compound & symmetry & system & functional & remark & result \\
\hline
hexagonal delafossite ScCuO$_2$ & - & Ir$_\text{Cu}$ center, on 1 of 8 sublattice sites & PBEsol & - & net μ$_{spin}$ per cell 2 μ_B \\
La$_2$PbI$_2$ & P-3m1 & sheet, 2-layer-thick film & rVV10 & - & cleavage energy E$_{cl}$ 0.3 J/m² \\
Ga4N2PAs & Cm & (010) surface, 7.1 Å film & r2SCAN & - & surface energy σ 0.2 J/m² \\
(110) Fe$_4$Rh$_5$Zn surface & P4/mmm & 8.4 Å thin film & HSE06 & doubtful: it includes the strain energy of another functional's geometry & surface energy σ 2.1 J/m² \\